Computed values

[HSE06 on r2SCAN geometries] amorphous InGaZnO4 (a-InGaZnO4), Zn atom (bonded to 4 O; 2.69 Å from the defect) at an O vacancy (charge 0; the missing O was bonded to 1 Ga and 3 Zn; nearest metals Ga at 1.5 Å, Zn at 1.5 Å, Zn at 2.6 Å, Zn at 2.7 Å and Ga at 3.6 Å) (remark: such values missed their lab check; a learned potential made the glass; the sign means little, as η is near 1): QCC C_Q for Zn-67 = 28.3 MHz
[PW6B95-D3(BJ)//ωB97X-D3(BJ)] gas-phase reaction HfCpCl3 + SiH(OSiH3)3 → HfHCl3 + Si(OSiH3)3(cyclo[CHCHCHCHCH]), second reactant: a molecular model of a hydride; surface modeled: silica (remark: not checked against measurements): H(products) − H(reactants) at 298 K = 189.6 kJ/mol
[PBE0-D3(BJ)/SMD//B3LYP-D4 with no outer waters] the aqueous equilibrium [MoO3(OH)]⁻ + C4H6O6 ⇌ [MoO2(C4H4O6)(OH)(H2O)]⁻, ligand, in any protonation state: L-tartrate (remark: not checked against measurements, and ωB97M-V/SMD's mean absolute error on binding constants is 8.1 log units): log Keq at 25 °C = 1.9
[RPBE//r2SCAN+rVV10] amorphous Si2N2O with NH2, OH and NH surface densities of 1.7, 3.4 and 3.4 nm⁻², respectively, etch step (*NH)2(*O)SiF + HF(g) + NH3(g) → (*NH)(*O)SiF2 + *NH2 + NH3(g) (HF breaking the Si-N back bond, with NH3 as the proton's relay), initial-state bond distances at the Si site: 1.59 Å to F, 1.64 Å to O, 1.69 and 1.71 Å to N, with the 1.71 Å bond breaking, surface cell of 1.18 nm² (remark: not checked against measurements; its edge-sharing tetrahedra may be unusually reactive; one patch of a glass that a learned potential made; one site of one small amorphous model; the surface is metastable, as it has a lower form): energy of the separated products relative to the separated reactants = -0.73 eV, adsorbed product complex energy with respect to the isolated reactants = -0.83 eV, E_des of the gaseous product = 0.09 eV
[HISS] V_In + H near the interface of a-Al2O3 on a-In3GaZn2O8, 2.3 Å into the a-In3GaZn2O8 from interface 1 (remark: one site in one model; the glass itself may hold the carrier; the passivant doesn't stay bonded at the defect; the defect moves or rebonds away from this site; includes a wider rearrangement of the stack; its depth differs with its charge; the same calculation in HSE06 missed its lab check): (+3/+2) charge transition level above the a-In3GaZn2O8 VBM = 0.66 eV
[r2SCAN + a Boltzmann size-effect model] NiB (Cmcm), (001) top surface, current along [100], single crystal with fully diffuse surfaces (remark: not checked against measurements; its bulk resistivity comes from a calculation that missed its lab check): ρ_film (5 nm, 295 K) = 33.2 uOhm cm, ρ_film (10 nm, 295 K) = 22.2 uOhm cm, ρ_film (20 nm, 295 K) = 16.5 uOhm cm
[LAK] orthorhombic Zr5Rh2In4 (Pbam), r2SCAN-optimized geometry with lattice parameters c < a < b: product of bulk resistivity and electron mean free path for current along a, with constant mean free path = 84.1 ×10⁻¹⁶ Ω m², ρ₀λ product along b (constant mean free path approximation) = 179 ×10⁻¹⁶ Ω m², product of bulk resistivity and electron mean free path for current along c, with constant mean free path = 15.0 ×10⁻¹⁶ Ω m², ρ0λ from the directionally averaged conductivity in the constant-mean-free-path approximation = 35.7 ×10⁻¹⁶ Ω m²
[ωB97M-V//ωB97X-D3(BJ)] Mo(NH2)⁻ formation by electron attachment to gas-phase MoO(NH2) with loss of a neutral oxygen atom (remark: not checked against measurements): thermodynamic threshold energy at 0 K = 5.81 eV
[HSE06 on r2SCAN geometries] amorphous In-Ga oxide (In:Ga = 1:2), In atom (bonded to 5 O; to 6 O without the defect; 2.33 Å from the defect) at an O vacancy holding one H (charge +1; as H on metal; the missing O was bonded to 1 In and 2 Ga; nearest metals Ga at 1.9 Å, Ga at 2.0 Å, In at 2.3 Å, In at 3.3 Å and Ga at 3.5 Å) (remark: such values missed their lab check, which had only other elements; a learned potential made the glass): ¹¹⁵In C_Q = 366 MHz
[r2SCAN] monoclinic HfZrO4 (Pc), He in an interstitial position (He_i), ordered alloy, lowest-energy configuration along the migration path (remark: a rival form or path lies close; not checked against measurements): relaxation volume in charge state 0 = 4.3 Å³
[RPBE//rev-vdW-DF2] TiI2_ads → TiI_ads + I_ads on aluminum-terminated Al3Ti(110) (remark: this method puts whole depositions too far uphill): reaction energy with each species adsorbed separately = 0.33 eV
[HSE06] SiO2 on polar Al0.25Ga0.75N surfaces, Al atom (bonded to 1 O at 1.75 Å and 3 N at 1.90 to 1.93 Å; 0.8 Å into the Al0.25Ga0.75N from the interface at the metal face (0001) of Al0.25Ga0.75N) in a stack (remark: one small model of the interface): aluminum partial atomic charge (IAO scheme, ground state) = 1.17 e
[RPBE//rev-vdW-DF2] H2O* → OH* + H* on ethylbenzene-precovered Ru(0001) (1.3 molecules/nm²), 1.59 nm² cell, PhEt: ethylbenzene (remark: any barrier to entering the layer is left out): apparent activation energy relative to the gas-phase reactant = 0.63 eV
[r2SCAN + Landauer transport] O at the Σ = 9 (221)[1-10] symmetric tilt grain boundary in fcc Rh, interstitial occupancy, solute areal density of 2.31×10¹⁴ cm⁻² (remark: this method missed its lab check on pure metals' clean boundaries; may not be converged): ΔRA relative to the clean boundary = 0.049 fΩ m², specific resistance = 0.454 fΩ m², average electron reflection coefficient = 50.6 %, area-normalized Landauer conductance = 1.115 ×10¹⁵ S/m²
[r2SCAN+rVV10//rev-vdW-DF2] Ir(acac)(CO)2 adsorbed on Ir(111) precovered with 7.4 Si per nm², 1.61 nm² cell, acac: acetylacetonate (remark: the same calculation in rev-vdW-DF2 missed its lab check on clean surfaces): binding energy to the surface (negative if bound) = -2.79 eV, change in adsorption energy relative to the clean surface (positive = weaker binding) = 0.78 eV
[r2SCAN] non-crystalline In-Zn oxide of metal composition In:Zn = 1:1, O atom (bonded to 3 In; 3.43 Å from the defect) at an O vacancy holding one H (charge +1; as H on metal; the missing O was bonded to 4 In; nearest metals In at 2.1 Å, In at 2.2 Å, In at 2.8 Å, Zn at 3.2 Å and In at 3.2 Å) (remark: such values missed their lab check; a learned potential made the glass; includes a lasting rearrangement of the glass): ¹⁷O quadrupolar coupling constant C_Q = 5.58 MHz, ηQ = 0.38
[ωB97M-V//r2SCAN+rVV10] pyridine adsorbed on fluorinated bixbyite In2O3(111), with 3.4 bridging F per nm², adsorbed without dissociation, 0.56/nm² (remark: not checked against measurements): ΔE_ads (negative means binding) = -1.53 eV
[r2SCAN+rVV10] hydroxylated α-cristobalite SiO2(101) with 4.9 single silanols per nm², reaction O-SiH(NMe2)2* + O3 → O-Si(NMe2)2(OOOH)* (oxidant's insertion; following O-H* + SiH(NMe2)3 → O-SiH(NMe2)2* + HNMe2; the grafted Si is bonded to one O of the surface), surface supercell of 1.63 nm² (remark: not checked against measurements; one determinant describes ozone poorly): transition-state energy relative to the adsorbed state = 0.44 eV, ΔETS with reactants at infinite separation as reference = -0.21 eV, activation energy for the back reaction = 3.61 eV
[rev-vdW-DF2//r2SCAN+rVV10] C2H4 adsorbed on Si(111), with one CH3 on each top Si atom, coverage 0.87 per nm², reacted: C3H7 (with CH3 from the surface, on Si) (remark: not checked against measurements; other products may be lower): reactive adsorption energy E_ads vs. gas-phase adsorbate (more negative = stronger binding) = -0.83 eV
[ωB97M-V//ωB97X-D3(BJ)] ionizing collision of an electron with a free CrO(OH) molecule producing Cr(OH) + O⁺ + 2e (remark: not checked against measurements): thermodynamic threshold energy at 0 K = 18.88 eV
[PBEsol ΔSCF on r2SCAN+rVV10 geometries] adsorbate-free Mo(110), N atom (bonded to N, and to 3 Mo of the surface) of intact adsorbed N2O, surface concentration Γ = 0.89 nm⁻² (remark: not checked against measurements; at best metastable, as a reacted form is lower): N 1s binding energy shift relative to N bonded to N in gas-phase N2O, after adding the work function of the adsorbate-free surface = -5.58 eV
[r2SCAN+rVV10] Pca2₁ HfO2 with Gd on 3.12% and Ta on 3.12% of the cation sites, stress-free cell, one SQS of composition Hf30GdTaO64, uniform +P to -P reversal, polar ↔ spacer layers (remark: not checked against measurements): energy difference between the reversed and initial states at fixed dopant positions = 0.2 meV per formula unit, Ps = ΔP/2 along the c axis = 53.8 μC/cm2
[PBEsol on HSE06 geometries] 4H-SiC, Si-on-C antisite (Si_C), 4H polytype, charge +1, spin 1/2, on the quasi-cubic site of C, about C1 symmetry, nucleus: Si with 4 C at 1.88 to 1.91 Å, 4.8 Å from the atom with the most spin (remark: rough, as it's sensitive to the k-mesh; the isotropic part lacks core polarization): isotropic hyperfine interaction with the ²⁹Si nucleus = 3.86 MHz, anisotropic HF interaction constant b for ²⁹Si (defined by A∥ = a + 2b) = -3.56 MHz
[HSE06] simulation model 2 of a non-crystalline HfO2 layer over non-crystalline SiO2, O atom (bonded to 3 Hf at 1.99 to 2.12 Å; 1.2 Å into the amorphous HfO2 from the interface) in a stack (remark: one small model of the interface): oxygen partial atomic charge (IAO scheme, ground state) = -0.74 e